HISS run on missing O atom near the interface of amorphous Al2O3 with amorphous InGaZnO4, in the amorphous Al2O3, 0.4 Å away from interface 2 (remark: one site in one model; a metastable level in HSE06; the same calculation in HSE06 missed its lab check) finished: transition level above valence band of amorphous InGaZnO4 (+1/0) = 3.08 eV
HISS run on an O vacancy with added H near the interface of amorphous HfO2 on amorphous InGaZnO4, 1.0 Å into the amorphous InGaZnO4 from interface 1 (remark: one site in one model; one charge is only metastable; the passivant doesn't stay bonded at the defect; includes a wider rearrangement of the stack; the same calculation in HSE06 missed its lab check) finished: transition level above valence band of amorphous InGaZnO4 (+3/+2) = 5.15 eV